When tetragonal PdRb3O2 (P4_12_12) (gap: HSE06, wavelength: 589, thickness: 500) is calculated with r2SCAN with independent particles and HSE06's gap, where absorption reaches 1 per μm (remark: by direct transitions alone, 0.14 eV above the indirect gap), the optical absorption edge taken at α = 1 μm⁻¹ is 1.83 eV.